Calculated properties

PBEsol predicts that CsF6LiZr in P312 has a total (electronic + ionic) dielectric constant of 6.5.